First-principles data

Compound  Space group  Case  Method  Remark  Result  experiment
Ba2CuO2Cl  R-3m  +2% biaxial strain in the (0001) plane  DFT-PBEsol  -  frequency of the lowest Γ-point optical mode (negative values denote imaginary frequencies) 45.67 cm⁻¹; mean electronic dielectric constant ε∞ 3.747; direction-averaged n(0) 1.936; linear birefringence (e-ray index minus o-ray index) -0.093  -
rhombohedral Cs2HF  No. 166  -1.2% uniaxial strain along [0001]  DFT-PBE  -  frequency of the lowest Γ-point optical mode (negative values denote imaginary frequencies) 38.60 cm⁻¹  -
SrGaSiH  P3m1  -  PET-OMAD-S (machine-learned potential)  -  frequency of the lowest Γ-point optical mode (negative values denote imaginary frequencies) 129.2 cm⁻¹  -
orthorhombic BaSrTi2O6  No. 25  -  DFT-PBEsol  -  frequency of the lowest Γ-point optical mode (negative values denote imaginary frequencies) -68.39 cm⁻¹; mean electronic dielectric constant ε∞ 6.286; direction-averaged n(0) 2.507  Ba0.5Sr0.5TiO3 (alloy, Pm-3m): electronic permittivity 5.72 (298 K, square of refractive index, film deposited at 40% OMR, refractive index squared), refractive index 2.45 (film, at 470 nm, 298 K)
orthorhombic TiSi  No. 65  -  DFT-PBEsol  -  frequency of the lowest Γ-point optical mode (negative values denote imaginary frequencies) 143.3 cm⁻¹  -
delta-WN  -  +1% uniaxial strain along [1-100]  DFT-PBEsol  -  frequency of the lowest Γ-point optical mode (negative values denote imaginary frequencies) 474.5 cm⁻¹  -
tetragonal MnFe2Pt9  No. 123  -  MACE-MPA-0 (machine-learned potential)  -  frequency of the lowest Γ-point optical mode (negative values denote imaginary frequencies) 62.40 cm⁻¹  -
orthorhombic SrMgMn2O5  No. 47  -  MACE-MPA-0 (machine-learned potential)  not the ground state  frequency of the lowest Γ-point optical mode (negative values denote imaginary frequencies) -263.9 cm⁻¹  -